Calculated properties

monoclinic GaAlB4N6 (Pm), (001) in-plane biaxial strain of -1% by GLLB-SC => calculated E_g 4.7 eV
trigonal PtHfSe4 (P-3m1), (0001) in-plane biaxial strain of -2.25% by rev-vdW-DF2 => calculated E_g 0.0 eV
orthorhombic Ti2SO (Imm2), -1% axial strain in the [100] direction by PBEsol => calculated E_g 0.0 eV
trigonal Pb3Sr2BaO9 (P-3m1) by HSE06 => calculated E_g 0.0 eV
trigonal ZnCdS2 (P3m1) by HSE06@PBE => calculated E_g 2.4 eV
trigonal GaInPAs (P3m1), (11-20) in-plane biaxial strain of -0.5% by PBE0@PBE => calculated E_g 1.7 eV
PbGeCTe, 2D sheet, isotropic in-plane strain of +1% by LDA => calculated E_g 0.0 eV
monoclinic In6PAs5 (Cm), (100) in-plane biaxial strain of -3% by PBEsol => calculated E_g 0.0 eV